polar o-phase (Pca21) HfO2 (001) film with 6 layers of metal ions and vacuum on both sides, polar axis c, each side gains 1 H2O for every 26 Å² cell, face names follow the film's polarization when cut | r²SCAN+rVV10 (remark: not checked against measurements; the film left that phase as it relaxed, and what it became depends on the search; sensitive to the arrangement of H; the k-mesh can miss a band edge) | ionization potential E_vac − E_VBM at the positively polarized surface 6.83 eV | ionization energy (IE) at the face with negative polarization charge 6.83 eV | electron affinity of the positive polar surface 2.23 eV | electron affinity (negative polarization face) 2.22 eV | calculated bandgap energy (counting any surface states) 4.6 eV
a free-standing (001) film of 2 cation layers cut from tetragonal (P42/nmc) ZrO2, indexed on a 3.6 × 3.6 × 5.2 Å cell, in-plane lattice relaxed, with areas as cut, bare | one-shot HSE06 on r²SCAN+rVV10 orbitals and geometries (remark: this method missed its lab check; the k-mesh can miss a band edge) | E_vac − E_VBM(bulk) averaged over both surfaces 8.63 eV
freestanding Hf0.5Zr0.5O2 membrane with (110) faces and 8 cation layers, derived from the monoclinic P21/c polymorph, layered Hf/Zr ordering, 5 adsorbed H2O per face, 38 Å² surface cell | r²SCAN+rVV10 (remark: not checked against measurements; some molecules are loosely bound and turn easily; sensitive to the arrangement of H; the k-mesh can miss a band edge) | ionisation potential referenced to the higher of the two faces' vacuum levels 6.87 eV | ionization potential (IP) at the face with the lower vacuum level 6.63 eV | electron affinity χ on the side with the higher vacuum level 2.36 eV | electron affinity Eea of the termination with the lower vacuum energy 2.12 eV | calculated bandgap energy (counting any surface states) 4.5 eV